compound  symmetry  system  method  remark  result
monoclinic Ge1 N8 Si4 Sn1  #6  -  r2SCAN meta-GGA  -  average distance from Sn to its 4 nearest neighbors 1.977 Å; average distance from Ge to its 4 nearest neighbors 1.844 Å
tetragonal Al1 Ca1 Cu1(100) slab  #139  6.5 Å film  r2SCAN meta-GGA  -  theoretical energy band gap 0.00 eV
tetragonal Si1 Ti2(100) slab  #140  9.1 Å film  r2SCAN meta-GGA  -  mean distance to the closest neighbouring atom 2.540 Å; distance between the top and bottom atomic planes of the slab 7.667 Å; separation of the closest pair of atoms 2.459 Å
orthorhombic Ge2 Hf1 O8 Sn1  #44  -  MACE-MPA-0 (machine-learned potential)  -  lowest zone-center optical phonon frequency (negative if imaginary) 91.17 cm^-1
orthorhombic F5 N2 Sb1  #71  nitrogen-site arsenic (As_{N}), 1 in 8  HSE06+D3  -  theoretical largest energy gap near the Fermi level 3.225 eV; theoretical energy gap between occupied and unoccupied states 3.225 eV
orthorhombic Ge3 La2 Pt1  #25  lanthanum-site potassium (K_{La}) (next to 8 Ge and 4 Pt), 1 in 8  WC  doubtful: it includes the strain energy of another functional's geometry  substitutional energy 2.46 eV
trigonal Ac2 S2 Te1(11-20) slab  #164  9.7 Å film  HSE06 hybrid DFT  -  E_surf 0.64 J m-2
orthorhombic Al5 Au5 Sr2  #47  gold-site copper (Cu_{Au}) (next to 6 Al), 1 in 10  r2SCAN meta-GGA  -  lattice parameter along the a axis 4.325 Å; cell length b 5.530 Å; unit cell dimension c 9.941 Å; average nearest-neighbor distance at the 6-coordinate dopant site 2.667 Å; per-atom volume change ΔV/V0 -1.160 %
L12 Pt3In  -  platinum-site cadmium (Cd_{Pt}), 1 in 24  SOGGA  -  substitutional energy -0.04 eV
orthorhombic Ca1 Cu2 Ga1 Ge1  #44  neutral copper on the germanium site (Cu_{Ge}), 25-atom cell  r2SCAN meta-GGA  -  D(E) averaged from about 0.4 eV below to about 0.4 eV above EF 0.393 states/eV per atom
tetragonal Al1 Mn1 Si1(001) slab  #129  17.1 Å film  DFT (PBEsol)  -  theoretical energy band gap 0.00 eV
tetragonal Cu1 Fe1 Ga2 Hf2 Ir2  #115  neutral iridium vacancy (V_{Ir}) (site 1 of 2), 32-atom cell  DFT (PBEsol)  -  D(E) averaged from about 0.4 eV below to about 0.4 eV above EF 0.474 states/eV per atom; net spin magnetic moment per cell 0.000 μ_B; largest local spin magnetic moment μ_spin 0.000 μ_B
tetragonal Ca1 Cu1 Y2  #123  copper-site gold (Au_{Cu}), 1 in 8  r2SCAN meta-GGA  -  substitutional energy -1.41 eV
HgGaTeI  -  neutral Ga-on-Te antisite in a sheet, 36-atom cell  HSE03  doubtful  electron affinity χ 4.91 eV
zinc-blende BePo(110) slab  #216  12.3 Å film  r2SCAN meta-GGA  -  theoretical energy band gap 1.73 eV
rhombohedral Sn3 Te4  #166  tin-site bismuth (Bi_{Sn}) (site 2 of 2), 1 in 12  r2SCAN meta-GGA  doubtful: it includes the strain energy of another functional's geometry  substitutional energy 0.02 eV
tetragonal Si1 Ta1 V1  #129  -  PBEsol+DMFT  -  largest paramagnetic-state d-shell local moment at long times 0.142 μ_B; largest equal-time local magnetic moment of any d shell 1.792 μ_B; quasiparticle mass enhancement 1.121
body-centered cubic Nb  -  -  WC  -  D(E) averaged from about 0.4 eV below to about 0.4 eV above EF 1.419 states/eV per atom
monoclinic As1 Mn1 Se4  #12  -  DFT-LDA  doubtful: it includes the strain energy of another functional's geometry  formation energy -0.16 eV atom⁻¹
cubic La1 Po4 Y3  #221  polonium-site bismuth (Bi_{Po}) (next to 2 La and 4 Y), 1 in 16  r2SCAN+SOC  -  D(E) averaged from about 0.4 eV below to about 0.4 eV above EF 0.700 states/eV per atom
monoclinic Pb1 S1 Se1 Sn1  #8  tin-site bismuth (Bi_{Sn}) (5-fold site), 1 in 6  HSE06 hybrid DFT  -  theoretical largest energy gap near the Fermi level 0.990 eV; theoretical energy gap between occupied and unoccupied states 0.000 eV
orthorhombic Al1 Ge1 O5 Y1  #55  germanium-site silicon (Si_{Ge}), 1 in 4  BLYP  doubtful: it includes the strain energy of another functional's geometry  substitutional energy -3.37 eV
monoclinic Al3 Ga1 N8 Sc4  #8  nitrogen-site phosphorus (P_{N}) (site 6 of 8), 1 in 24  HSE06 hybrid DFT  -  lattice parameter along the a axis 11.89 Å; cell length b 3.330 Å; unit cell dimension c 11.82 Å; average nearest-neighbor distance at the 4-coordinate dopant site 2.397 Å; per-atom volume change ΔV/V0 4.307 %
orthorhombic Pu1 Sb2  #64  -  HSEsol  -  theoretical energy band gap 0.00 eV